| Formula | System | Theory | Remark | P 2p core-level shift relative to the perfect crystal [eV] |
|---|---|---|---|---|
| zinc-blende indium(III) phosphide | pair made of a P monovacancy and C at the P position, charge +2, atom: P with 4 In at 2.49 to 2.61 Å, 4.2 Å from the defect | PBEsol ΔSCF on r2SCAN geometries | such values missed their lab check, which had only other elements; one k-point can split like atoms by about 0.3 eV | 0.58 |